Computed values

* sodium uranium plutonium nitride (Na2UPuN4) in P2/m, no. 10: DFT (r2SCAN) net magnetization 0.50 μ_B/atom
* Ti5VFe4 in P4/mmm: DFT (r2SCAN) net magnetization 0.00 μ_B/atom
* magnesium manganese sulfide (MgMn4S6) in P-1, no. 2: DFT (r2SCAN) net magnetization 0.00 μ_B/atom
* barium molybdenum cobalt phosphide (BaMoCoP2) in I-4m2, no. 119: DFT (r2SCAN) net magnetization 0.00 μ_B/atom
* gadolinium zirconate pyrochlore: DFT (r2SCAN) net magnetization 0.00 μ_B/atom
* CuFe5(PO4)6 in R3, no. 146: r2SCAN+U net magnetization 0.08 μ_B/atom
* potassium cerium niobium oxide (KCe2NbO6) in C2/m, no. 12: r2SCAN+U net magnetization 0.00 μ_B/atom
* MnTa6C3S6 in C2/m, no. 12: DFT (r2SCAN) net magnetization 0.00 μ_B/atom
* spinel Li2ZnMn3O8: r2SCAN+U net magnetization 0.64 μ_B/atom [measured: LiZn0.5Mn1.5O4 (alloy, spinel): saturation moment per atom 0.606 μB (4.2 K)]
* Ni9Ga2Sn intermetallic in P4/mmm, no. 123: DFT (r2SCAN) net magnetization 0.18 μ_B/atom
* CuMg14VO16 in Pmmm: r2SCAN+U net magnetization 0.09 μ_B/atom
* cesium lithium yttrium bromide (Cs3Li2YBr9) in P-3m1, no. 164: r2SCAN+rVV10 net magnetization 0.07 μ_B/atom
* FeNi7Rh2 intermetallic in P-1, no. 2: DFT (r2SCAN) net magnetization 0.99 μ_B/atom
* strontium magnesium titanium oxide (Sr4MgTi3O12) in Im-3m, no. 229: DFT (r2SCAN) net magnetization 0.10 μ_B/atom
* VPd7 intermetallic in I4/mmm, no. 139: DFT (r2SCAN) net magnetization 0.00 μ_B/atom
* Cu2Fe3P6TeO24 in P1, no. 1: r2SCAN+U net magnetization 0.11 μ_B/atom